First-principles data

We ran HSE06-D3(BJ) on r2SCAN+rVV10 geometries on one CH4 molecule on free-standing graphene with a six-atom hole (one ring) (dissociated and chemisorbed) (remark: one such state, which may not be the lowest) and found that its maximum magnitude of an atomic moment opposed to the main moment, PAW-sphere integrated is 0.55 Bohr magnetons and its m_max in the PAW sphere is 0.55 Bohr magnetons.